Within r2SCAN+rVV10, Rb4Tl3AgCl8 (space group R-3m) is found to have an occupation n_4p per Rb atom of 6.0, a band center ε_4p − E_VBM of occupied Rb states of -9.32 eV, an occupation n_6s per Tl atom of 1.9, a band center ε_6s − E_VBM of occupied Tl states of -2.98 eV, an occupation n_6p per Tl atom of 0.8 and an occupation n_4d per Ag atom of 10.

La2Bi2O7 (space group Fd-3m, cubic) was studied in r2SCAN, where its occupation n_5d per La atom equals 1.1, its E_F-referenced center of mass of the occupied La 5d partial DOS equals -3.95 eV, its occupation n_4f per La atom equals 0.2, its E_F-referenced center of mass of the occupied La 4f partial DOS equals -3.08 eV, its occupation n_6s per Bi atom equals 1.5 and its E_F-referenced center of mass of the occupied Bi 6s partial DOS equals -9.31 eV.

Mg8Sn3Ge (space group Pm-3m, cubic) was studied in r2SCAN, where its occupation n_4p per Ge atom equals 4.6 and its band center ε_4p − E_VBM of occupied Ge states equals -2.52 eV.

NpRu2 (space group Fd-3m, cubic) was studied in r2SCAN, where its occupation n_6d per Np atom equals 2.5, its E_F-referenced center of mass of the occupied Np 6d partial DOS equals -2.65 eV, its occupation n_5f per Np atom equals 4.0, its E_F-referenced center of mass of the occupied Np 5f partial DOS equals -0.95 eV, its occupation n_4d per Ru atom equals 7.1 and its E_F-referenced center of mass of the occupied Ru 4d partial DOS equals -2.55 eV.

Within r2SCAN, Ti3AuAl2 (space group P4/mmm, tetragonal) is found to have an occupation n_3d per Ti atom of 3.0, an E_F-referenced center of mass of the occupied Ti 3d partial DOS of -1.57 eV, an occupation n_5d per Au atom of 9.6, an E_F-referenced center of mass of the occupied Au 5d partial DOS of -5.37 eV, an occupation n_3p per Al atom of 2.5 and an E_F-referenced center of mass of the occupied Al 3p partial DOS of -3.02 eV.

Within r2SCAN, BaMgInSn2 (space group I-4m2, tetragonal) is found to have an occupation n_5s per Sn atom of 1.6, an E_F-referenced center of mass of the occupied Sn 5s partial DOS of -7.25 eV, an occupation n_5p per Sn atom of 3.4 and an E_F-referenced center of mass of the occupied Sn 5p partial DOS of -2.43 eV.

La2Au9Zn3 (space group C222) was studied in r2SCAN, where its occupation n_3d per Zn atom equals 10 and its E_F-referenced center of mass of the occupied Zn 3d partial DOS equals -7.58 eV.

Within r2SCAN, Ba2EuUO6 (space group P21/c, monoclinic) is found to have an occupation n_5p per Ba atom of 5.9, an E_F-referenced center of mass of the occupied Ba 5p partial DOS of -12.85 eV, an occupation n_5d per Eu atom of 1.1, an E_F-referenced center of mass of the occupied Eu 5d partial DOS of -4.10 eV, an occupation n_4f per Eu atom of 6.3 and an E_F-referenced center of mass of the occupied Eu 4f partial DOS of -0.90 eV.

C12H11ClN4O4 (space group P-1, triclinic) was studied in r2SCAN+rVV10, where its occupation n_2p per C atom equals 2.6, its band center ε_2p − E_VBM of occupied C states equals -5.08 eV, its occupation n_1s per H atom equals 0.6, its band center ε_1s − E_VBM of occupied H states equals -6.01 eV, its occupation n_2p per O atom equals 4.5 and its band center ε_2p − E_VBM of occupied O states equals -3.80 eV.

Rb2NbOF5 (space group I4mm) was studied in r2SCAN, where its occupation n_2p per F atom equals 5.6 and its band center ε_2p − E_VBM of occupied F states equals -2.15 eV.

Within r2SCAN+rVV10, AlPoCl (space group Pnnm) is found to have an occupation n_3p per Al atom of 1.7, an occupation n_6p per Po atom of 4.2, a band center ε_6p − E_VBM of occupied Po states of -1.82 eV, an occupation n_3p per Cl atom of 5.5 and a band center ε_3p − E_VBM of occupied Cl states of -3.09 eV.

Sc2Au8Al (space group Immm, orthorhombic) was studied in r2SCAN, where its occupation n_3d per Sc atom equals 1.9, its E_F-referenced center of mass of the occupied Sc 3d partial DOS equals -2.86 eV, its occupation n_5d per Au atom equals 9.7, its E_F-referenced center of mass of the occupied Au 5d partial DOS equals -4.92 eV, its occupation n_3p per Al atom equals 2.6 and its E_F-referenced center of mass of the occupied Al 3p partial DOS equals -4.32 eV.

Within r2SCAN+rVV10, BaPd2Bi2 (space group P4/nmm, tetragonal) is found to have an occupation n_5p per Ba atom of 6.0, an E_F-referenced center of mass of the occupied Ba 5p partial DOS of -13.66 eV, an occupation n_4d per Pd atom of 9.4, an E_F-referenced center of mass of the occupied Pd 4d partial DOS of -2.92 eV, an occupation n_6s per Bi atom of 1.8 and an E_F-referenced center of mass of the occupied Bi 6s partial DOS of -11.10 eV.

Within r2SCAN+rVV10, C12H12BN8O4PbRe (space group P-1, triclinic) is found to have an occupation n_6s per Pb atom of 1.9, a band center ε_6s − E_VBM of occupied Pb states of -5.32 eV, an occupation n_6p per Pb atom of 1.1, a band center ε_6p − E_VBM of occupied Pb states of -2.92 eV, an occupation n_5d per Re atom of 3.9 and a band center ε_5d − E_VBM of occupied Re states of -5.12 eV.

Within r2SCAN, Sc4Mg5Hf (space group P4/mmm) is found to have an occupation n_3d per Sc atom of 2.1, an E_F-referenced center of mass of the occupied Sc 3d partial DOS of -0.92 eV, an occupation n_5d per Hf atom of 3.6 and an E_F-referenced center of mass of the occupied Hf 5d partial DOS of -1.27 eV.

HfCuIn (space group P63mc, hexagonal) was studied in r2SCAN, where its occupation n_5p per In atom equals 2.7 and its E_F-referenced center of mass of the occupied In 5p partial DOS equals -2.60 eV.

Within r2SCAN, Sc2Ta4C3P3 (space group C2/c, monoclinic) is found to have an occupation n_3d per Sc atom of 2.0, an occupation n_5d per Ta atom of 3.8, an occupation n_2p per C atom of 3.4, an E_F-referenced center of mass of the occupied C 2p partial DOS of -3.90 eV, an occupation n_3p per P atom of 3.8 and an E_F-referenced center of mass of the occupied P 3p partial DOS of -3.51 eV.

SrCd(OH)2Cl2 (space group P3m1, trigonal) was studied in r2SCAN+rVV10, where its occupation n_4d per Cd atom equals 10, its band center ε_4d − E_VBM of occupied Cd states equals -6.01 eV, its occupation n_2p per O atom equals 5.2, its band center ε_2p − E_VBM of occupied O states equals -1.91 eV, its occupation n_1s per H atom equals 0.3 and its band center ε_1s − E_VBM of occupied H states equals -4.47 eV.

Within r2SCAN+U, Y2NpO6 (space group P42/mnm) is found to have an occupation n_2p per O atom of 4.7 and a band center ε_2p − E_VBM of occupied O states of -1.84 eV.

C22H24N2O6S (space group P1, triclinic) was studied in r2SCAN+rVV10, where its occupation n_2p per N atom equals 2.7, its band center ε_2p − E_VBM of occupied N states equals -5.54 eV, its occupation n_3p per S atom equals 1.5 and its band center ε_3p − E_VBM of occupied S states equals -6.95 eV.

PuH2Br6 (space group C2/c, monoclinic) was studied in r2SCAN+rVV10, where its occupation n_6d per Pu atom equals 2.3, its occupation n_5f per Pu atom equals 4.9, its band center ε_5f − E_VBM of occupied Pu states equals -1.30 eV, its occupation n_1s per H atom equals 0.5, its band center ε_1s − E_VBM of occupied H states equals -4.48 eV and its occupation n_4p per Br atom equals 5.2.

Within r2SCAN, CsZr2(AsO4)3 (space group R-3c, rhombohedral) is found to have an occupation n_4p per As atom of 1.1, a band center ε_4p − E_VBM of occupied As states of -4.41 eV, an occupation n_2p per O atom of 5.0 and a band center ε_2p − E_VBM of occupied O states of -1.96 eV.

Ba4CoTa10O30 (space group Imm2) was studied in r2SCAN+U, where its occupation n_5p per Ba atom equals 5.9, its band center ε_5p − E_VBM of occupied Ba states equals -10.81 eV, its occupation n_3d per Co atom equals 7.2, its band center ε_3d − E_VBM of occupied Co states equals -2.57 eV, its occupation n_5d per Ta atom equals 2.3 and its band center ε_5d − E_VBM of occupied Ta states equals -3.95 eV.

Within r2SCAN, Zn4In2Ga5 (space group P-1, triclinic) is found to have an occupation n_3d per Zn atom of 9.9, an E_F-referenced center of mass of the occupied Zn 3d partial DOS of -7.75 eV, an occupation n_5s per In atom of 1.4, an E_F-referenced center of mass of the occupied In 5s partial DOS of -4.76 eV, an occupation n_5p per In atom of 2.0 and an E_F-referenced center of mass of the occupied In 5p partial DOS of -3.62 eV.